With optPBE-vdW, we obtain for TaTiVMo5 [I4mm] a V/N of 16 Å³ per atom.